Calculated properties

Within r2SCAN+rVV10, the band of the Si-H stretch of SiH bonded to three Si (5 modes per cell) at the reacting site before the step Si-H* + Hf(NEtMe)4 → Si-Hf(NEtMe)3* + HNEtMe on H/Si(111) at 1 ML coverage (one H atop each surface Si) (slab model with a cell area of 1.2 nm²) is found to have an average length of the bonds undergoing the stretching vibration of 1.495 Å and a Cartesian interatomic force constant along the bond of 15.9 eV/Å².
The band of the antisymmetric N-H stretch of NH2 bonded to Si (4 modes per cell) at the reacting site after the step N-H* + HfCl4 → N-HfCl3* + HCl on α-cristobalite SiO2(101) surface with 4.9 NH2/nm² (slab model with a cell area of 1.6 nm²) was studied in rev-vdW-DF2 (remark: one of several forms of this termination; the product may have lower forms), where its average length of the bonds undergoing the stretching vibration equals 1.023 Å.
The band of the symmetric N-H stretch of weakly hydrogen-bonded NH2 bonded to Si (one mode per cell) on a-Si3N4 with NH2 and NH surface densities of 4.3 and 4.3 nm⁻² (slab model with a cell area of 1.2 nm²) was studied in DFT-PBEsol (remark: one small patch, and a learned potential made the glass), where its average length of the bonds undergoing the stretching vibration equals 1.030 Å.